Calculations on the (0001) face of rhombohedral Co3Al4 (#166) (film 12.8 angstroms in thickness) with EAM (force field) yield a surface energy of 1.98 J/m2.

Calculations on the (110) surface of In2GeSTe2 (I4mm) (11.8 Å film) with MS0 (remark: doubtful: it includes the strain energy of another functional's geometry) yield a surface energy of 0.13 J/m2.

Calculations on the (0001) face of hexagonal TaSn2 (#180) (film 4.9 angstroms in thickness) with HSE06 (remark: doubtful: it includes the strain energy of another functional's geometry) yield a surface energy of 1.25 J/m2.

Calculations on the (10-10) face of trigonal HfZr2Ru3 (#164) (film 3.9 angstroms in thickness) with HSE06 (remark: doubtful: it includes the strain energy of another functional's geometry) yield a surface energy of 2.71 J/m2.

With EAM (force field), we obtain for the (0001) face of rhombohedral Ta4Mo (#166) (film 4.7 angstroms in thickness) (remark: doubtful) a surface energy of 2.64 J/m2.

With TM, we obtain for the (100) face of tetragonal Na2HgSnSe4 (#82) (film 16.8 angstroms in thickness) (remark: doubtful: it includes the strain energy of another functional's geometry) a surface energy of 0.24 J/m2.

With HSE06, we obtain for the (010) face of monoclinic Ca3Au9Sn2 (#12) (film 10.4 angstroms in thickness) (remark: doubtful: it includes the strain energy of another functional's geometry) a surface energy of 0.81 J/m2.

Calculations on the (110) surface of V4CrMn (P4/mmm) (8.1 Å film) with MACE-MPA-0 (machine-learned potential) yield a surface energy of 2.70 J/m2.

With r2SCAN+SOC, we obtain for the (100) surface of HfZrTa2Si2 (I4mm) (3.8 Å film) (remark: doubtful: it includes the strain energy of another functional's geometry) a surface energy of 2.54 J/m2.

Calculations on the (010) face of orthorhombic Tl3ClBr2 (#71) (film 13.0 angstroms in thickness) with LDA (remark: doubtful: it includes the strain energy of another functional's geometry) yield a surface energy of 0.17 J/m2.

With r2SCAN+D3(BJ)-ATM+SOC, we obtain for the (10-10) face of hexagonal KSrBi (#194) (film 20.4 angstroms in thickness) (remark: doubtful: it includes the strain energy of another functional's geometry) a surface energy of 0.89 J/m2.

With r²SCAN, we obtain for the (100) surface of Na2CN2 (C2/m) (9.5 Å film) a surface energy of 0.68 J/m2.